DFT results

gaseous FeI2(CO)3, name: tricarbonyldiiodoiron / ωB97X-D3(BJ) (remark: a ground state's spin is unsure) / minimum Hirshfeld spin population on a single CO ligand: -0.03 / highest CO ligand spin population (Hirshfeld): 0.04
HBr adsorbed on bare NiSi(010), in the setting Pnma, whose b is the shortest axis, coverage 0.89 per nm², intact / rev-vdW-DF2 (remark: not checked against measurements; the thin slab distorts; the surface is metastable, as it has a lower form; at best metastable, as a reacted form is lower in r2SCAN+rVV10) / adsorption energy, negative when adsorption is favourable: -0.27 eV
diamond-cubic Ge (space group Fd3̄m), Ge vacancy (Va_Ge), net spin 1 μB at charge -3 and 0 μB at charge -4 / HSE06 hybrid DFT (remark: such energies were too low in their lab check) / vertical electron photoionization energy of the defect in charge state -4: 0.11 eV / vertical optical emission energy, defect to valence band, charge -4 before capture: 0.68 eV
beta-Ga₂O₃ (space group C2/m), vacant O site complexed with Ge on the Ga site (Va_O–Ge_Ga), charge +1, on the O site with 3 Ga at 1.84 to 1.94 Å and the Ga site with 4 O at 1.84 to 1.87 Å, atom: O with 1 Ge at 1.84 Å and 2 Ga at 1.88 to 2.00 Å, 1.8 Å from the defect / r2SCAN meta-GGA / O Bader charge q (ground state): -1.28 e / change in O Bader charge relative to the perfect crystal: 0.02 e
hydrogenated amorphous silicon carbonitride (SiCN:H) with 21% H (modelled as Si46N32C26H28), reaction Si-C + NH3 → Si-NH2 + H-C of one molecule with one Si-C bond, mean over 3 typical bonds / PBE0-D3(BJ) on r2SCAN+rVV10 geometries (remark: barely checked against measurements; the glass is a bond-switching model; this glass's gap and easiest reactions may be those of defects; probably about 0.2 eV too low, to judge by coupled cluster on molecules; many such bonds gave no path; at some sites a higher saddle may lie on the way; at some sites it includes the molecule's move from another atom, where it may react more easily) / E_TS − E(lowest state of the molecule beside the bond): 1.68 eV
amorphous mixed oxide of indium, gallium and zinc in the atomic proportions 5:1:3, mean spectrum of 32 random O atoms, defect-free, 1 eV broadening, energy scale calibrated to ZnO's measured peak / r2SCAN with a full core hole (remark: not checked against measurements; a learned potential made the glass) / O K-edge absorption cross section at the 1st of 2 peaks: 0.91 Mb / absolute height of the 2nd of 2 peaks in the oxygen K-edge absorption spectrum: 0.74 Mb
gaseous TaO2, name: tantalum dioxide / ωB97X-D3(BJ) / central atom–ligand distance d(Ta–O): 1.719 Å / O-Ta-O bond angle: 107 deg
polar orthorhombic (Pca21) HfO₂ with Dy on 18.8% of the cation sites and compensating vacancies on 4.69% of the O sites, stress-free, one quasi-random Hf26Dy6O61 cell, single domain, axis 1 the long one and 3 along the polarization as counted from fluorite / r2SCAN+rVV10 (remark: not checked against measurements; the polar phase is strongly distorted) / d33: -1.2 pm/V / d31: 1.6 pm/V / d32: -0.6 pm/V / d15: 4.2 pm/V / d24: 8.3 pm/V / thin-film piezoelectric coefficient d33,f along c, substrate-clamped: -0.80 pm/V
gaseous EtSH, name: ethanethiol / ωB97M-V//ωB97X-D3(BJ) / ΔE_relax (cation, neutral geometry → cation geometry): -0.05 eV
Si vacancy defect near the (001) Si/Si₃N₄ interface, 1.1 Å into the Si from interface 2, at a site bonded to 2 N + 2 Si / r2SCAN meta-GGA (remark: one site in one model; a metastable level in HSE06; includes a wider rearrangement of the stack; the same calculation in HSE06 missed its lab check) / (0/-1) charge transition level above the Si VBM: 0.21 eV
Sb single atom + V_S(top) + V_S(bottom), nearest pair, in free-standing 1T-TiS₂ monolayer / rev-vdW-DF2 on r2SCAN+rVV10 geometries (remark: not checked against measurements; the empty opening is metastable) / cross-layer diffusion barrier starting at the landing site: 1.12 eV
TiN(111) surface with 1 ML of NH at the lattice positions of the next N layer, H2 adsorbed, 0.93 nm² cell, gas at 10 Pa / transition-state theory on r2SCAN+rVV10 (remark: not checked against measurements) / common logarithm of the fraction of sites occupied by the intact molecule at equilibrium at 250 °C, disregarding reactions: -7.8